Calculations on LaInO3 (space group P63cm) with DFT (r2SCAN) yield a formation energy of -2.77 eV per atom.
With hybrid DFT (HSE06), we obtain for La7Ta3W4O30 (space group P-1) a formation energy of -3.05 eV per atom.
In the lab, TiZnO3 (R-3) shows a formation enthalpy of -309.1 kcal/mol (298 K). Calculations on ilmenite-type TiZnO3 (space group R-3, #148) with r²SCAN+rVV10 yield a formation energy of -2.71 eV per atom.
With r²SCAN+U, we obtain for Li4Sn5O12 (space group C2/c) a formation energy of -2.03 eV per atom.
With DFT (r2SCAN), we obtain for Ir2Mn (space group Cm, #8) a formation energy of -0.28 eV per atom.
Calculations on IrY6S5 (space group C2/m, #12) with DFT (r2SCAN) yield a formation energy of -2.05 eV per atom.
Calculations on GaHg2CuS4 (space group I-4, #82) with r²SCAN+rVV10 yield a formation energy of -0.46 eV per atom.
With hybrid DFT (HSE06), we obtain for TaNbO4 (space group I41/a) a formation energy of -2.69 eV per atom.
Calculations on CaPd4Au8 (space group I4/mmm) with DFT (r2SCAN) yield a formation energy of -0.26 eV per atom.
With rev-vdW-DF2, we obtain for Pt2B (space group Pnnm, #58) a formation energy of -0.24 eV per atom.
Calculations on NiZr4Ge (space group I422, #97) with DFT (r2SCAN) yield a formation energy of -0.51 eV per atom.
Calculations on ReSr2LiN4 (space group P21/m, #11) with r²SCAN+rVV10 yield a formation energy of -1.07 eV per atom.
With rev-vdW-DF2, we obtain for 9R Li a formation energy of 0.00 eV per atom.
With DFT (PBEsol), we obtain for Hf3C2O (space group C2/m, #12) a formation energy of -1.58 eV per atom.
With DFT (r2SCAN), we obtain for Ir2NiSr2 (space group P4/mbm, #127) a formation energy of -0.01 eV per atom.
With r²SCAN+rVV10, we obtain for stannite Cu2CdSnS4 (space group I-42m) a formation energy of -0.53 eV per atom.
With r²SCAN+rVV10, we obtain for AlCuP2S6 (space group R3, #146) a formation energy of -0.55 eV per atom.
Calculations on CdDyKTe3 (space group Cmcm, #63) with r²SCAN+rVV10 yield a formation energy of -1.25 eV per atom.
With hybrid DFT (HSE06), we obtain for Zn3Ca2TeS4 (space group I-4m2, #119) a formation energy of -1.21 eV per atom.
With DFT (r2SCAN), we obtain for Al4Au3La2Ge (space group P-4m2, #115) a formation energy of -0.79 eV per atom.
With DFT (r2SCAN), we obtain for TaMo3 (space group Fm-3m) a formation energy of -0.12 eV per atom.
Calculations on Ag2S3 (space group Fdd2, #43) with HSEsol yield a formation energy of -0.01 eV per atom.
Calculations on GaCrSe3 (space group Pnma) with r²SCAN+rVV10 yield a formation energy of -0.78 eV per atom.
Calculations on ZnBeSi2P4 (space group I-4, #82) with r²SCANh yield a formation energy of -0.43 eV per atom.